Calculated properties

| compound | space group | method | remark | magnetic moment [μ_B/atom] |
|---|---|---|---|---|
| orthorhombic dinickel germanide | Pnma, #62 | DFT (r2SCAN) | - | 0.00 |
| tetragonal Cs<sub>3</sub>ZnH<sub>5</sub> | I4/mcm, #140 | DFT (r2SCAN) | - | 0.00 |
| Sc3PbO | Pm-3m | DFT (r2SCAN) | - | 0.00 |
| SrSm2S2F4 | I4/mmm | DFT (r2SCAN) | 4f moments left out | 0.00 |